First-principles data

Task: estimate the r2SCAN ΔSCF result for a Ga atom (neighbours O at 1.81, 1.87, 1.90 and 1.93 Å; nearest metal Zn at 2.94 Å; 3.75 Å from the defect) at an O vacancy (charge +2; the missing O was bonded to 1 In and 2 Ga; nearest metals In at 2.0 Å, Ga at 2.7 Å, Ga at 3.0 Å, Ga at 3.2 Å and Ga at 3.7 Å) in a-InGaZnO4 (low density, 4.75 g/cc) (remark: not checked against measurements; a learned potential made the glass; includes a lasting rearrangement of the glass; without the cell's charged background, about 0.2 eV higher per unit of positive charge).
Answer: Ga 2p chemical shift in binding energy, referenced to the average of all Ga sites in the defect-free film 0.02 eV